{"formula": "BeMgO2", "sg": "No. 156", "case": "under uniaxial strain of +0.5% in the [1-100] direction", "xc": "DFT (PBEsol)", "lattice parameter along the a axis [angstrom]": 3.016, "cell length c [angstrom]": 4.812, "ρ_calc [g/cc]": 2.872, "average distance from each atom to its closest neighbor [angstrom]": 1.717, "minimum first-shell distance around Be [angstrom]": 1.588, "longest Be–X distance (X = first-shell neighbor) [angstrom]": 1.588}
{"formula": "ZrBaS2", "sg": "No. 166", "xc": "DFT (PBE)", "lattice parameter along the a axis [angstrom]": 3.939, "cell length c [angstrom]": 20.96, "ρ_calc [g/cc]": 5.176, "average distance from each atom to its closest neighbor [angstrom]": 2.774, "minimum first-shell distance around S [angstrom]": 2.667, "longest S–X distance (X = first-shell neighbor) [angstrom]": 2.667}
{"formula": "ordered Cd0.5Zn0.5S", "sg": "No. 6", "case": "under biaxial strain of +1.5% in the (001) plane", "xc": "DFT (PBEsol)", "lattice parameter along the a axis [angstrom]": 6.962, "length of lattice vector b [angstrom]": 3.999, "cell length c [angstrom]": 13.03, "ρ_calc [g/cc]": 4.500, "average distance from each atom to its closest neighbor [angstrom]": 2.390, "minimum first-shell distance around Cd [angstrom]": 2.480}
{"formula": "NiPtTi2Si4", "sg": "No. 6", "xc": "DFT (PBEsol)", "lattice parameter along the a axis [angstrom]": 5.402, "length of lattice vector b [angstrom]": 3.529, "cell length c [angstrom]": 6.089, "ρ_calc [g/cc]": 6.607, "average distance from each atom to its closest neighbor [angstrom]": 2.451, "interaxial angle β in the conventional cell [deg]": 91.01}